Calculated properties

Q: What does PBEsol give for Zn4SrO5 [No. 12]?
A: The conduction-band effective mass is 0.21 m_0.

Task: estimate the LDA result for a free-standing 2D crystal of ordered GaSe0.5S0.5 [No. 160] (1L) (remark: doubtful).
Answer: conduction-band effective mass 0.44 m_0

Task: estimate the HSE06+D3 result for a sheet of MgSn4ZnO6 [Cm] (2 layers).
Answer: conduction-band effective mass 0.91 m_0

Task: estimate the rMS-RPBEl result for AlPtTa [No. 216].
Answer: conduction-band effective mass 0.14 m_0

Task: estimate the PBEsol result for Ir4SbAs3Te4 [No. 1].
Answer: conduction-band effective mass 0.68 m_0

Q: What does r²SCAN+D3(BJ) give for Bi2SSeTe [No. 6]?
A: The conduction-band effective mass is 0.16 m_0.

Task: estimate the HSE06 result for AlGa3BAs5 [No. 44].
Answer: conduction-band effective mass 0.17 m_0

Q: What does r2SCAN give for Ga3Cu3S2O4 [No. 2]?
A: The conduction-band effective mass is 0.34 m_0.

Q: What does PBEsol give for Ba2CaB2S6 [C2/m]?
A: The conduction-band effective mass is 0.78 m_0.

Q: What does PBEsol+D3(BJ) give for AgSrBaSbO6 [No. 82]?
A: The conduction-band effective mass is 1.39 m_0.

Task: estimate the r2SCAN result for BiCa4AsO [No. 63].
Answer: conduction-band effective mass 0.27 m_0

Q: What does TM give for Al6N4AsP [No. 8]?
A: The conduction-band effective mass is 0.37 m_0.

Task: estimate the vdW-DF result for MgCa2PAs [No. 36].
Answer: conduction-band effective mass 0.37 m_0

Task: estimate the LDA result for CaSr5O6 [No. 12] (remark: doubtful).
Answer: conduction-band effective mass 0.51 m_0

Q: What does r2SCAN give for ordered AlP0.5As0.5 [No. 122] (remark: doubtful)?
A: The conduction-band effective mass is 0.32 m_0.

Q: What does r2SCAN give for In4Ba6O10TeSe [No. 139]?
A: The conduction-band effective mass is 0.21 m_0.

Task: estimate the PBEsol result for Pb2AlNaO6 [No. 146].
Answer: conduction-band effective mass 0.27 m_0

Q: What does r2SCAN give for ordered CsNa0.5Li0.5GeF6 [No. 5]?
A: The conduction-band effective mass is 0.64 m_0.

Task: estimate the r2SCAN result for InAl2P2Sb [I-4m2].
Answer: conduction-band effective mass 0.38 m_0

Task: estimate the r2SCAN result for HfGeO4 [P4/nbm].
Answer: conduction-band effective mass 1.07 m_0

Task: estimate the MS2 result for CuAlSeTe [Cc].
Answer: conduction-band effective mass 0.14 m_0

Q: What does PBEsol give for ordered CsCuS0.5Se0.5 [No. 38]?
A: The conduction-band effective mass is 0.35 m_0.

Task: estimate the LDA result for a sheet of Th2S2SeH2 [R-3m] (3 layers).
Answer: conduction-band effective mass 0.65 m_0

Q: What does PBEsol give for CdBeSe2 [No. 26]?
A: The conduction-band effective mass is 0.15 m_0.